First-principles data

Crystal  Space group  System  Method  Remark  Result
4H-CSi  No. 186  Ir_Si defect, 4H polytype, charge -2, spin 3/2, on the hexagonal site of Si, about C3v symmetry, nucleus: C with 3 Si at 1.82 to 1.83 Å and 1 Ir at 2.08 Å, 2.08 Å from the atom with the most spin  r2SCAN on HSE06 geometries  -  N↑ − N↓ in the atom's Voronoi cell 0.156 electrons
zinc blende GeSi  -  Cd_Si defect, an ordered alloy, charge -1, spin 1/2, about Cs symmetry, nucleus: Ge with 3 Si at 2.37 to 2.38 Å and 1 Cd at 2.63 Å, with the most spin  r2SCAN on HSE06 geometries  sensitive to the k-mesh  N↑ − N↓ in the atom's Voronoi cell 0.258 electrons
wurtzite AlN  P63mc  Ag on Al's site, charge +1, spin 3/2, about C3v symmetry, nucleus: Ag with 4 N at 2.12 to 2.13 Å, part of the defect and with the most spin  DD-PBE0 on HSE06 geometries  -  N↑ − N↓ in the atom's Voronoi cell 0.563 electrons
HfO4Zr  No. 7  Sr_Hf–F_O complex, polar orthorhombic phase, Hf and Zr in alternate (001) planes, charge 0, spin 1/2, on the O site with 2 Hf and 1 Zr at a mean 2.11 Å, about C1 symmetry, nucleus: F with 1 Zr at 2.15 Å, 1 Hf at 2.17 Å, 1 Sr at 2.25 Å and 1 O at 2.35 Å, part of the defect, 5.23 Å from the atom with the most spin  r2SCAN on HSE06 geometries  this charge is never the stable one; the defect's images may have set the spin's place  N↑ − N↓ in the atom's Voronoi cell 0.001 electrons
α-quartz O2Si  No. 154  S_O–C_O complex, charge +1, spin 1/2, about C1 symmetry, nucleus: Si with 3 O at 1.61 Å and 1 C at 1.86 Å, 1.86 Å from the atom with the most spin  DD-PBE0 on HSE06 geometries  -  N↑ − N↓ in the atom's Voronoi cell 0.004 electrons
Si-I  -  Fe_i–Au_Si complex, charge -1, spin 2, about Cs symmetry, nucleus: Si with 4 Si at 2.34 to 2.41 Å and 1 Fe at 2.57 Å, 2.57 Å from the atom with the most spin  DFT-HSE06  the ground state is unsure  N↑ − N↓ in the atom's Voronoi cell 0.026 electrons; PAW-sphere s spin population of the atom 0.003 electrons; net p-electron spin within the atom's projector augmented-wave sphere 0.013 electrons; d-projected spin magnetization within the atom's PAW sphere -0.001 electrons
α-Al2O3  -  La_Al–C_O complex, charge -1, spin 1/2, about C1 symmetry, nucleus: C with 3 Al at 1.89 to 1.96 Å and 1 La at 2.32 Å, part of the defect and with the most spin  r2SCAN on HSE06 geometries  -  N↑ − N↓ in the atom's Voronoi cell 0.739 electrons
β-Si3N4  P63/m  B on Si's site next to Ti on Si's site, charge 0, spin 1/2, about Cs symmetry, nucleus: Si with 4 N at 1.73 to 1.74 Å, 3.36 Å from the atom with the most spin, mean of 2 alike  r2SCAN on HSE06 geometries  -  N↑ − N↓ in the atom's Voronoi cell 0.000 electrons
zinc blende GaP  No. 216  Ga_P defect, charge +1, spin 3/2, about Td symmetry, nucleus: Ga with 3 P at 2.34 Å and 1 Ga at 2.54 Å, 2.54 Å from the atom with the most spin, mean of 4 alike  PBEsol on HSE06 geometries  the ground state is unsure  N↑ − N↓ in the atom's Voronoi cell 0.196 electrons
monoclinic O2Zr  No. 14  La_Zr–F_O complex, charge +1, spin 1/2, on the O site with 3 Zr at a mean 2.09 Å, about C1 symmetry, nucleus: F with 2 Zr at 2.10 to 2.25 Å and 1 La at 2.32 Å, part of the defect, 3.11 Å from the atom with the most spin  DFT-HSE06  a lower, rearranged state exists  N↑ − N↓ in the atom's Voronoi cell 0.000 electrons
zinc blende AsGa  No. 216  Ti_i defect, charge +1, spin 3/2, about Td symmetry, nucleus: Ti with 4 Ga at 2.63 Å and 6 As at 2.85 Å, part of the defect and with the most spin  DFT-HSE06  -  N↑ − N↓ in the atom's Voronoi cell 2.078 electrons; PAW-sphere s spin population of the atom 0.015 electrons; net p-electron spin within the atom's projector augmented-wave sphere 0.017 electrons; d-projected spin magnetization within the atom's PAW sphere 1.735 electrons
cubic C  No. 227  C_i–As_C complex, charge +2, spin 1/2, about Cs symmetry, nucleus: C with 3 C at 1.40 to 1.49 Å and 1 As at 1.82 Å, 2.15 Å from the atom with the most spin  r2SCAN on HSE06 geometries  -  N↑ − N↓ in the atom's Voronoi cell 0.089 electrons
orthorhombic HfO2  No. 29  V_O–Ti_Hf complex, charge -1, spin 1/2, on the O site with 4 Hf at a mean 2.18 Å, about C1 symmetry, nucleus: Hf with 7 O at 2.03 to 2.25 Å, 3.91 Å from the atom with the most spin  DD-PBE0 on HSE06 geometries  the electron may be partly the host's own  N↑ − N↓ in the atom's Voronoi cell 0.003 electrons
Si2N2O  Cmc21  C on N's site next to O on N's site, charge +1, spin 1/2, about C1 symmetry, nucleus: Si with 1 O at 1.62 Å, 2 N at 1.71 to 1.73 Å and 1 C at 1.82 Å, 1.82 Å from the atom with the most spin  DFT-HSE06  -  N↑ − N↓ in the atom's Voronoi cell 0.013 electrons; PAW-sphere s spin population of the atom -0.004 electrons; net p-electron spin within the atom's projector augmented-wave sphere -0.006 electrons; d-projected spin magnetization within the atom's PAW sphere 0.008 electrons
zircon-type HfO4Si  -  P_Si–F_O complex, charge -1, spin 1/2, about C1 symmetry, nucleus: P with 3 O at 1.66 to 1.78 Å and 1 Si at 2.45 Å, part of the defect and with the most spin  DFT-HSE06  this charge is never the stable one  N↑ − N↓ in the atom's Voronoi cell 0.510 electrons; PAW-sphere s spin population of the atom 0.083 electrons; net p-electron spin within the atom's projector augmented-wave sphere 0.253 electrons; d-projected spin magnetization within the atom's PAW sphere 0.029 electrons
cubic Y2O3  Ia-3  interstitial O next to interstitial O, charge -1, spin 1/2, about C1 symmetry, nucleus: Y with 7 O at 2.23 to 2.37 Å, 2.26 Å from the atom with the most spin  r2SCAN on HSE06 geometries  this charge is never the stable one  N↑ − N↓ in the atom's Voronoi cell -0.007 electrons
tetragonal O3SrTi  No. 140  Ni_Ti defect, charge -2, spin 1, about C4h symmetry, nucleus: Ti with 6 O at 1.82 to 2.05 Å, 3.85 Å from the atom with the most spin, mean of 6 alike  PBEsol on HSE06 geometries  some of the distortion may be the host's own  N↑ − N↓ in the atom's Voronoi cell 0.010 electrons
tetragonal rutile O2Sn  -  Au_Sn defect, charge 0, spin 1/2, about C2h symmetry, nucleus: Sn with 6 O at 2.01 to 2.07 Å, 3.22 Å from the atom with the most spin, mean of 2 alike  DD-PBE0 on HSE06 geometries  -  N↑ − N↓ in the atom's Voronoi cell 0.001 electrons
monoclinic Ga2O3  -  Li_Ga–F_O complex, charge +1, spin 1, on the Ga site with 4 O at a mean 1.84 Å and the O site with 3 Ga at a mean 1.91 Å, about Cs symmetry, nucleus: F with 1 Li at 1.88 Å and 2 Ga at 2.04 Å, part of the defect, 3.02 Å from the atom with the most spin  r2SCAN on HSE06 geometries  -  N↑ − N↓ in the atom's Voronoi cell 0.002 electrons
hexagonal La2O3  P-3m1  Hf on La's site next to a vacancy of O, charge -3, spin 1, on the O site with 4 La at a mean 2.39 Å, about Cs symmetry, nucleus: La with 7 O at 2.36 to 2.79 Å, 3.69 Å from the atom with the most spin  r2SCAN on HSE06 geometries  the ground state is unsure  N↑ − N↓ in the atom's Voronoi cell 0.144 electrons
diamond-cubic Ge  No. 227  Si_Ge–N_Ge complex, at the measured lattice, charge 0, spin 1/2, about Cs symmetry, nucleus: Ge with 4 Ge at 2.45 Å, 4.0 Å from the atom with the most spin  DD-PBE0 on HSE06 geometries  -  N↑ − N↓ in the atom's Voronoi cell 0.037 electrons
anatase O2Ti  No. 141  Co_Ti defect, charge +2, spin 3/2, about C1 symmetry, nucleus: Ti with 6 O at 1.86 to 2.32 Å, 3.13 Å from the atom with the most spin  DD-PBE0 on HSE06 geometries  a lower, rearranged state exists  N↑ − N↓ in the atom's Voronoi cell -0.015 electrons